First-principles data

crystal  space group  case  theory  remark  result
VNbC2  R-3m  -  PBE  -  V/N 10.2 A^3/atom
WSeTe  -  atomically thin sheet, +3% biaxial strain in its plane  PBEsol  doubtful  ionization energy 4.75 eV
PbSi3C2Ge2  Amm2  -  r2SCAN  -  density ρ 5.576 g/cm^3; ⟨d_NN⟩ 2.095 angstrom; a-axis length 3.803 angstrom; cell length b 6.507 angstrom; unit-cell parameter c 11.09 angstrom; mean distance d_avg of the 2 nearest atoms from the Pb site 2.319 angstrom
ordered CdSe0.5Te0.5  P3m1  -  PBE  -  bulk modulus 39 GPa
YZrS2  R-3m  at 12 GPa  PBE  -  V/N 17.7 A^3/atom
TiRuNiAl  P4mm  -  PBEsol  without LO-TO splitting  highest-frequency Γ mode without LO–TO splitting 411 1/cm
ordered In0.5Ga0.5As  P-4m2  on the lattice of InGaP2  MACE-MPA-0 (machine-learned potential)  -  bulk modulus 91 GPa
GaVC2  P3m1  -1.5% uniaxial strain along [0001]  PBE  -  V/N 12.1 A^3/atom